SiH4_ads + Br_ads → SiH3_ads + HBr_ads on the Si-terminated tetragonal MoSi2(112) surface pre-covered by 6.5 bromine atoms per square nanometre, A = 1.24 nm² / optB88-vdW//rev-vdW-DF2 (remark: not checked against measurements; the surface itself rearranges; the layer rearranges into a higher form than its reference, and a lower one may exist; the layer has a lower arrangement that the search missed) / surface reaction energy ΔE, each adsorbate in its own cell 1.07 eV
a-InZnO (In:Zn = 5:1), O atom (bonded to 3 In; 2.65 Å from the defect) at an O vacancy holding one H (charge +1; as H on metal; the missing O was bonded to 3 In; nearest metals In at 1.9 Å, In at 2.0 Å, In at 2.1 Å, Zn at 3.5 Å and In at 3.5 Å) / HSE06 on r²SCAN geometries (remark: such values missed their lab check; a learned potential made the glass) / electric quadrupole coupling constant C_Q of the O-17 nucleus 6.44 MHz
aqueous oxidation of the Si-Sb bond of SiH2(OH)-SbH2 (a cluster model of antimony-doped silicon) by H2O2 with F⁻, 3 more explicit waters, c(etchant) = 1 mol/L, etchant preassembled, oxidation in multiple steps / ωB97M-V/C-PCM//B3LYP-D4 (remark: this method missed its lab check) / Gibbs free energy barrier at 25 °C (largest rise from the reactants or any preceding minimum) 58.3 kJ/mol / log10(k_Eyring/s⁻¹) per bond at 25 °C with 1 mol/L pre-associated etchant 2.6
(100) ScF3 at the fivefold site, reaction Sc(THF)2* + 3 F* → Sc vacancy + ScF3(THF)2(g) at a top Sc atom (originally bonded to 5 F), cell area 1.62 nm² / HSE06-D3(BJ)//r²SCAN+rVV10 (remark: not checked against measurements; a state may be metastable; includes a rearrangement of the surface; the vacancy's form may be peculiar to r2SCAN+rVV10) / desorption energy of the etching product 5.03 eV
β-Si3N4(0001) with 6.0 NH2 and 6.0 NH per nm², etch step (*N)2(*NH)SiF + HF(g) + H2O(g) → (*N)(*NH)SiF2 + *NH + H2O(g) (HF breaking the Si-N back bond (to *N), with H2O as the proton's relay), 1.50 nm² cell / HSE06-D3(BJ)//r²SCAN+rVV10 (remark: not checked against measurements) / initial-state coadsorption energy E_coads for both molecules (negative values indicate binding) -1.31 eV / E_rxn, isolated reactants to isolated products 0.21 eV / reaction energy from the separated reactants to the separated products, at the best site found -0.13 eV / reaction energy from the separated reactants to the adsorbed products, before desorption -0.23 eV
alpha-quartz SiO2 (space group P3_221), B_Si–K_i complex, charge +1, spin 1/2, about C1 symmetry, nucleus: Si with 4 O at 1.60 to 1.62 Å, 3.78 Å from the atom with the most spin / hybrid DFT (HSE06) / net spin within the atom's Voronoi cell 0.000 electrons / N_d↑ − N_d↓ in the atom's PAW sphere 0.001 electrons
MgO(100) (clean surface), surface Mg atom (bonded to 5 O, and to F of the adsorbate; level with the adsorbate-free surface's top heavy atom; one of 3 alike) beside intact adsorbed hexafluorobutadiene, adsorbed at a surface density of 0.71 × 10¹⁴ per cm² / HSE06 ΔSCF on r²SCAN+rVV10 geometries (remark: its lab check passed, but had no case like this; at best metastable, as a reacted form is lower) / XPS chemical shift of Mg 2p3/2 from the substrate component 0.99 eV
amorphous InGaZnO4 of low density (5.53 g/cm³), O atom (neighbours Zn at 2.01 Å (which has 4 O), Zn at 2.10 Å (4 O), In at 2.13 Å (4 O), In at 2.28 Å (6 O); 2.85 Å from the defect) at an O vacancy (charge 0; the missing O was bonded to 1 In, 1 Ga and 2 Zn; nearest metals Ga at 1.6 Å, Zn at 1.8 Å, In at 2.2 Å, Zn at 2.6 Å and Ga at 3.5 Å), 1 eV broadening, energy scale calibrated to ZnO's measured peak / r²SCAN with a full core hole (remark: such values missed their lab check; a learned potential made the glass) / oxygen K-edge XAS onset (0.25 Mb cross-section threshold) 531.48 eV / normalized first moment of the O K-edge XAS spectrum over 528–548 eV 538.03 eV / oxygen K-edge absorption peak energy (1st of 4 peaks) 532.6 eV / position of the 2nd of 4 oxygen K-edge absorption peaks 534.5 eV / O K-edge XANES peak position (peak 3 of 4) 538.2 eV / position of the 4th of 4 absorption peaks at the O K edge 542.0 eV
Si dangling bond back-bonded to three C atoms near the SiO2/4H-SiC(11-20) interface, 0.8 Å into the 4H-SiC from interface 1, total charge 0, reaction: Si-H + HF → Si-F + H2 / DFT (r2SCAN) (remark: one path at one site in one model; only H's modes are counted; not checked against measurements) / zero-point energy correction to the forward activation energy, with hydrogen -0.129 eV / zero-point correction to the forward migration or reaction barrier for ²H -0.091 eV / ZPE(transition state) − ZPE(final state) for hydrogen -0.090 eV / zero-point vibrational energy correction to the reverse activation barrier, deuterium isotope -0.064 eV / zero-point vibrational energy (ZPVE) correction to the energy of reaction, with H -0.039 eV / ZPE correction to the reaction energy (D) -0.028 eV
a-GaZnO (Ga:Zn = 5:1), O vacancy holding one H (charge 0; as H on metal; the missing O was bonded to 2 Ga and 1 Zn; nearest metals Ga at 1.6 Å, Ga at 1.9 Å, Zn at 2.3 Å, Ga at 3.0 Å and Ga at 3.3 Å) / DFT (r2SCAN) (remark: not checked against measurements; a learned potential made the glass; this form is never the stable one in HSE06) / root-mean-square width of the entire electron spin resonance spectrum arising from indium, gallium and hydrogen hyperfine interactions 60.6 mT / residual In, Ga and H hyperfine-induced ESR width without the dominant nucleus (SD of the full spectrum about its centre) 23.4 mT / participation ratio (PR) of the spin density as a fraction of a roughly 170-atom cell 0.049
SiF3I on the Si-terminated ZrSi2(021) surface (axes c < a < b) / rev-vdW-DF2 (remark: this method missed its lab check on binding energies) / harmonic free energy of adsorption at 10 Pa and 200 °C 0.80 eV / harmonic free energy of adsorption at 10 Pa and 300 °C 1.04 eV / harmonic free energy of adsorption at 10 Pa and 400 °C 1.28 eV
breakdown of Al(CH3)F2 already adsorbed on platinum (111) into AlF2* and CH3* / r²SCAN+rVV10//rev-vdW-DF2 (remark: the same calculation in rev-vdW-DF2 missed its lab check; a bond is so stretched that an adsorbate may be little more than its pieces) / reaction barrier measured from the adsorbed reactant 0.10 eV
amorphous In-Ga-Zn oxide (In:Ga:Zn = 1:3:2), O atom (bonded to 3 Ga at 1.79 to 2.02 Å), defect-free, quenched sample 6 / HSE06 on r²SCAN geometries (remark: such values missed their lab check; a learned potential made the glass) / electric quadrupole coupling constant C_Q of the O-17 nucleus 6.57 MHz
W(110)-(2×1)-O surface (0.5 ML, threefold hollow sites), reaction Ti(NMe2)4 → Ti(NMe2)3* + NMe2* (dissociative adsorption), surface supercell of 1.13 nm² / RPBE//r²SCAN+rVV10 (remark: r2SCAN+rVV10 missed its lab check on barriers) / E_a from the adsorbed state 0.18 eV / E_TS relative to separated reactants 2.00 eV / ΔE‡_rev 1.16 eV / overall kinetic barrier (largest cumulative energy climb between any state and a later one) 2.00 eV
a-InZnO (In:Zn = 1:2), O atom (bonded to 1 In and 3 Zn at 1.91 to 2.38 Å), defect-free quenched configuration #4 / HSE06 on r²SCAN geometries (remark: such values missed their lab check; a learned potential made the glass; the sign means little, as η is near 1) / electric quadrupole coupling constant C_Q of the O-17 nucleus 2.60 MHz
hydroxyl-terminated wurtzite ZnO(0001) with bridging OH at a surface density of 5.6 nm⁻², Cl atom (in ClH2Si; bonded to Si) of reacted SiH2Cl2 (split into ClH2Si (on O) and Cl (on Zn)), adsorbed at a surface density of 0.92 × 10¹⁴ per cm² / r²SCAN ΔSCF on r²SCAN+rVV10 geometries (remark: its lab check passed, but had no case like this; the slab has an unscreened polarization field; the slab's own field lowers the top's lines by roughly 0.2 eV against the substrate's; other products may be lower) / BE(Cl 2p3/2) relative to E_vac of the surface prior to adsorption (single-line experimental calibration) 203.16 eV
transition state of the gas-phase abstraction Ru(EtCp)(dmpd) + F → Ru(CH3C(CH2)CHC(CH2)CH2)(EtCp) + HF, doublet path; dmpd: 2,4-dimethylpentadienyl / ωB97X-D3(BJ) / breaking carbon–hydrogen bond distance 1.31 Å / Mayer bond order (MBO) of the C–H bond being broken 0.57 / F-H distance (forming bond) 1.24 Å / Mayer bond order of the forming F-H bond 0.38
InP (space group F-43m), In primary knock-on atom (PKA), 144-atom simulation box at 0 K, individual trajectory at recoil energy 14.3 eV, 4 bonded P neighbours, impulse along [0.34 0.92 -1] at 49° to the direction towards one of them, In atom 4.0 Å forward along the recoil axis and 1.0 Å off it / r²SCAN molecular dynamics / displacement of the primary knock-on atom from its lattice site at 76.85 fs 2.87 Å / displacement of the primary knock-on atom from its lattice site at 113.93 fs 3.46 Å / displacement of the primary knock-on atom from its lattice site at 169.98 fs 4.06 Å / displacement of the primary knock-on atom from its lattice site at 248.25 fs 4.54 Å / displacement of the primary knock-on atom from its lattice site at 374.22 fs 4.68 Å / displacement of the primary knock-on atom from its lattice site at 560.76 fs 5.35 Å
Hf(HN(CH3)2)(N(CH3)2)(NH2)Cp adsorbed on Hf/N-terminated HfN(100) / rev-vdW-DF2 (remark: some starts fell apart, so it may be short-lived) / net charge of the adsorbed species by Bader analysis -1.62 e / work function change upon adsorption at one adsorbate per 1.54 nm² -0.82 eV / highest harmonic wavenumber of the adsorbate 3371 cm⁻¹
hydroxylated anatase TiO2(001), with 4.7 terminal OH per nm², Br atom (in Br3Ti; bonded to Ti; one of 2 alike) of the adsorbed product of the step O-H* + TiBr4 → O-TiBr3* + HBr, coverage 0.78 per nm² / r²SCAN ΔSCF on r²SCAN+rVV10 geometries (remark: its lab check passed, but had no case like this; the real surface's full reconstruction is left out; the product may have lower forms) / BE(Br 3d5/2) relative to E_vac of the surface prior to adsorption (single-line experimental calibration) 73.98 eV
amorphous In-Zn oxide (In:Zn = 1:5), Zn atom (neighbours O at 1.89, 1.90 and 1.91 Å; nearest metal Zn at 2.85 Å; 3.72 Å from the defect) at an O vacancy (charge +2; the missing O was bonded to 1 In and 3 Zn; nearest metals Zn at 1.7 Å, Zn at 1.9 Å, Zn at 2.5 Å, In at 2.7 Å and Zn at 3.3 Å) / r²SCAN ΔSCF (remark: not checked against measurements; a learned potential made the glass; includes a lasting rearrangement of the glass; without the cell's charged background, about 0.2 eV higher per unit of positive charge) / XPS chemical shift ΔE_b of the Zn 2p level relative to its mean in the defect-free film 0.85 eV
Zn2SnO4 (P4122) with Ta on 6.25% of the Zn sites (1.5×10²¹ cm⁻³), periodic array of neutral dopants, site beside 6 O, at the undoped r2SCAN lattice, site symmetry 1, no spin-orbit coupling / TASK on r²SCAN geometries (remark: not checked against measurements; its carriers are neither clearly free nor bound; the conduction band edge is ill-defined) / lowest majority-spin CBM sublevel shift (doped minus undoped) -1.285 eV / spectral weight of the lowest CBM-derived majority-spin level 33 % / shift of the second-lowest majority-spin component of the split CBM relative to the undoped CBM 0.404 eV / second-lowest split CB-edge level spectral weight, majority spin 28 % / shift on doping of the third-lowest level of the split conduction band edge (majority spin) 0.505 eV / spectral weight of the third-lowest component of the split conduction band edge, spin majority 34 %
oxygen vacancy with incorporated sulfur near the interface between amorphous HfO2 and the amorphous In2O3 beneath it, z = 2.0 Å into amorphous HfO2, with z = 0 at interface 1 / HISS (remark: one site in one model; a metastable level in HSE06; includes a wider rearrangement of the stack; the same calculation in HSE06 missed its lab check) / (+6/+4) charge transition level above the VBM of amorphous In2O3 2.56 eV
diamond cubic Si (space group Fd-3m), Au_Si–Fe_i complex, charge +1, spin 1, about Cs symmetry, nucleus: Si with 4 Si at 2.35 to 2.36 Å, 4.94 Å from the atom with the most spin / PBEsol on HSE06 geometries (remark: another electronic state than HSE06's; may be spin-contaminated) / net spin within the atom's Voronoi cell -0.005 electrons